DFT results

Task: estimate the HSE result for Sr₂GaTiS₅ (space group Cmc2₁, orthorhombic).
Answer: calculated direct band gap 2.45 eV

Task: estimate the HSE result for Be₃(AsO₄)₂·2H₂O (space group C2/c, monoclinic).
Answer: calculated direct band gap 6.45 eV and bandgap calculated with spin–orbit coupling (SOC) 6.45 eV

Q: What does HSE give for MnGe₂F₆ (space group P2₁/c, monoclinic)?
A: The calculated direct band gap is 5.20 eV.

Task: estimate the r²SCAN+rVV10 result for Rb₂PbS₂ (space group P2₁/c, monoclinic).
Answer: calculated direct band gap 1.85 eV and bandgap calculated with spin–orbit coupling (SOC) 1.69 eV

Task: estimate the HSE result for Li3Mg2F7 (space group Cmc21).
Answer: calculated direct band gap 9.94 eV and bandgap calculated with spin–orbit coupling (SOC) 9.94 eV

Q: What does r²SCAN give for Cs2LaAcO4 (space group P2/m)?
A: The calculated direct band gap is 2.76 eV and the bandgap calculated with spin–orbit coupling (SOC) is 2.52 eV.

Q: What does HSE give for Sr₂O(SO₄) (space group C2/m, monoclinic)?
A: The calculated direct band gap is 4.58 eV and the bandgap calculated with spin–orbit coupling (SOC) is 4.54 eV.

Q: What does HSE give for HoTm2YN4 (space group P2/m) (remark: 4f levels left out)?
A: The calculated direct band gap is 0.99 eV.